DFT results

Within HSE, MoRu2Si in P4/mmm, no. 123 is found to have a DOS near E_F (about ±0.2 eV) of 0.354 states/eV per atom and a ⟨v_F⟩ of 8.064 10⁵ m/s.
Within LDA, Hf3Zn2In in P4/mmm, no. 123 is found to have a DOS near E_F (about ±0.2 eV) of 0.770 states/eV per atom.
Heusler FeCo2Ga (+2.4% (001) biaxial strain) was studied in LDA, where its DOS near E_F (about ±0.2 eV) equals 0.368 states/eV per atom, its ⟨v_F⟩ equals 4.940 10⁵ m/s, its spin polarization around the Fermi energy equals 20.08 % and its highest spin moment of any atom equals 2.890 μB.
Within LDA, SiGe in Iba2, no. 45 is found to have a DOS near E_F (about ±0.2 eV) of 0.164 states/eV per atom.